Simulation summary

chlorine on the Al sublattice at the Σ3 (111)[1-10] symmetric tilt grain boundary in RuAl with the CsCl structure, boundary loaded with 6.49 solute atoms per nm² by r2SCAN (remark: the solute changed the boundary's structure) → closest Cl-Ru approach 2.24 Å, closest Cl-Al approach 2.71 Å, Bader charge on the chlorine solute -0.55 e, grain boundary expansion relative to the clean boundary, measured along the boundary normal 0.12 Å
Ru2Al3 (I4/mmm), Cl trapped at a vacancy of Ru, Cl next to 4 Ru and 5 Al, one Al atom moved from its own site to a site of Ru by r2SCAN → d_min(Cl-Ru) 2.33 Å, d_min(Cl-Al) 2.70 Å, Cl offset from the closest perfect-lattice Al position (a vacancy) 0.22 Å
Cl at a (10-12)[1-210] STGB in hcp Ru, occupying Ru lattice sites, 5.84 solutes per nm² by r2SCAN → closest Cl-Ru approach 2.34 Å, d_min(Cl-Cl) 2.70 Å, Bader charge on the chlorine solute -0.54 e, grain boundary expansion relative to the clean boundary, measured along the boundary normal 0.02 Å